Simulation summary

At the DFT-HSE06 level, PdV6Ta2 (space group Immm, #71) shows a density of states within about 0.4 eV of the Fermi level of 0.694 states/eV per atom and an energy of mixing from Ta8Pd and V8Pd in the I4/mmm structure of 12.56 meV/atom. According to HSE06+D3(BJ), a neutral S vacancy (V(S)) (site 2 of 7) in W2Ta2S7Te (space group P1, #1) (supercell size: 24 atoms) has a density of states within about 0.4 eV of the Fermi level of 0.307 states/eV per atom. According to DFT-r2SCAN, AlAg3Au4 (space group P4/mmm, #123) has a density of states within about 0.4 eV of the Fermi level of 0.259 states/eV per atom. At the TM level, Bi substituting for Ta (next to 3 Se and 3 Te) in TaWSe3Te (space group P3m1) (1 in 8) (remark: doubtful: the cells may differ in a second way, such as a distortion that only some of them made, so their differences needn't come from the stated change) shows a density of states within about 0.4 eV of the Fermi level of 0.348 states/eV per atom. At the DFT-r2SCAN level, a substitutional Ni impurity at the Ru site (Ni(Ru)) in Ir6RuCr (space group P4/mmm, #123) (1-in-4 replacement) (remark: doubtful) shows a density of states within about 0.4 eV of the Fermi level of 0.851 states/eV per atom, a spin polarisation near the Fermi level of 12.36 %, a net spin moment of the cell of 5.771 μB and a largest spin moment on one atom of 2.471 μB. According to DFT-PBEsol, Li substituting for Al in Nb2AlC MAX phase (space group P63/mmc) (1 in 8) has a density of states within about 0.4 eV of the Fermi level of 0.414 states/eV per atom. At the DFT-HSE06 level, AlZnPdTi (space group F-43m, #216) shows a density of states within about 0.4 eV of the Fermi level of 0.362 states/eV per atom. According to optB88-vdW, PbTi17O18 (space group R3m, #160) has a density of states within about 0.4 eV of the Fermi level of 0.237 states/eV per atom. At the DFT-r2SCAN level, Au substituting for Pd (site 2 of 3) in Ba2Pd4ZnAs3 (space group P-4m2) (1 in 16) shows a density of states within about 0.4 eV of the Fermi level of 0.457 states/eV per atom. At the DFT-PBEsol level, a substitutional Ru impurity at the Ir site (Ru(Ir)) in IrSr3LiO6 (space group R-3c, #167) (1-in-4 replacement) shows a density of states within about 0.4 eV of the Fermi level of 0.345 states/eV per atom, a spin polarisation near the Fermi level of -40.41 %, a net spin moment of the cell of 8.98 μB and a largest spin moment on one atom of 1.565 μB. At the r2SCAN+D4 level, In substituting for Al (next to 1 N) in Al8C3N4 (space group R-3m) (1 in 24) shows a density of states within about 0.4 eV of the Fermi level of 0.088 states/eV per atom. According to r2SCAN+SOC, ZrIr2Cu (space group P4/mmm) has a density of states within about 0.4 eV of the Fermi level of 0.679 states/eV per atom. According to MS1, Co3Cr (space group Pm-3m, #221) has a density of states within about 0.4 eV of the Fermi level of 0.772 states/eV per atom, a spin polarisation near the Fermi level of -19.42 % and a largest spin moment on one atom of 1.330 μB. At the DFT-HSE06 level, a substitutional Ni impurity at the Pd site (Ni(Pd)) (8-fold site) in Al2Pd4Mg3 (space group P-3m1, #164) (1-in-16 replacement) shows a density of states within about 0.4 eV of the Fermi level of 0.320 states/eV per atom. According to MS-PBEl, Y substituting for Hf in HfZrAsP (space group P-3m1) (1 in 8) has a density of states within about 0.4 eV of the Fermi level of 0.280 states/eV per atom. According to DFT-r2SCAN, a substitutional Ni impurity at the Ti site (Ni(Ti)) in Au4Ti (space group C2/m, #12) (1-in-6 replacement) has a density of states within about 0.4 eV of the Fermi level of 0.547 states/eV per atom. At the rev-vdW-DF2 level, a neutral S-on-Se antisite (site 4 of 7) in Sn2Ge2SSe7 (space group P3m1) (36-atom cell) shows a density of states within about 0.4 eV of the Fermi level of 0.277 states/eV per atom. According to SOGGA, a neutral Zn vacancy (V(Zn)) in InZnCaBa (space group F-43m, #216) (supercell size: 32 atoms) has a density of states within about 0.4 eV of the Fermi level of 0.771 states/eV per atom. According to SG4, Pt2La5 (space group C2/c, #15) has a density of states within about 0.4 eV of the Fermi level of 1.210 states/eV per atom. According to DFT-HSE06, neutral antisite Rh on the Sb sublattice (Rh(Sb)) (5-fold site) in Rh4YLa2Sb3 (space group P-4m2, #115) (supercell size: 30 atoms) has a density of states within about 0.4 eV of the Fermi level of 0.481 states/eV per atom. At the rVV10 level, Sn2TiS4Te2 (space group Cm, #8) shows a density of states within about 0.4 eV of the Fermi level of 0.325 states/eV per atom, a shear modulus (Hill average) of 15.10 GPa, a Young's modulus (Hill average) of 39.32 GPa, a highest zone-centre vibration of the computed cell of 321.6 cm⁻¹ and a Poisson's ratio (Hill average) of 0.302. According to r2SCAN+SOC, Ba2Pd3AgIn4 (space group C222) has a density of states within about 0.4 eV of the Fermi level of 0.557 states/eV per atom. At the GAM level, a substitutional Ge impurity at the Ga site (Ge(Ga)) (site 2 of 6) in Ga6PSb5 (space group Pm, #6) (1-in-12 replacement) shows a density of states within about 0.4 eV of the Fermi level of 0.107 states/eV per atom. According to DFT-HSE06, a substitutional Sn impurity at the Al site (Sn(Al)) (next to 5 Al, 4 Ni, 4 Ru and 1 Ti) in Al2NiRu2Ti (space group P4mm, #99) (1-in-8 replacement) has a density of states within about 0.4 eV of the Fermi level of 0.235 states/eV per atom. According to DFT-r2SCAN, a neutral Y-on-Pt antisite (site 1 of 4) in Y3Pt8Cu (space group Cm) (36-atom cell) has a density of states within about 0.4 eV of the Fermi level of 0.488 states/eV per atom. According to AM05, La substituting for Ca in CaIn2Ge2 (space group P-3m1) (1 in 6) has a density of states within about 0.4 eV of the Fermi level of 0.236 states/eV per atom. According to DFT-r2SCAN, Zr4CoGa (space group P4/mcc) has a density of states within about 0.4 eV of the Fermi level of 1.194 states/eV per atom. According to WC, W2MoNb2Ta (space group C2/m, #12) has a density of states within about 0.4 eV of the Fermi level of 0.723 states/eV per atom. According to DFT-r2SCAN, a substitutional Sn impurity at the Al site (Sn(Al)) (12-fold site) in Al3CoMn2 (space group P4/mmm, #123) (1-in-12 replacement) has a density of states within about 0.4 eV of the Fermi level of 0.438 states/eV per atom, a spin polarisation near the Fermi level of -20.64 %, a net spin moment of the cell of 21.02 μB and a largest spin moment on one atom of 2.979 μB. At the BEEF-vdW level, Si substituting for Al (site 3 of 7) in CuAl3 (space group P-3m1) (8.33% Si) shows a density of states within about 0.4 eV of the Fermi level of 0.375 states/eV per atom. At the HSE12s level, Mo8Ti2Ge3Si3 (space group P1, #1) shows a density of states within about 0.4 eV of the Fermi level of 0.446 states/eV per atom. According to DFT-HSE06, A15 PtNb3 has a density of states within about 0.4 eV of the Fermi level of 0.866 states/eV per atom.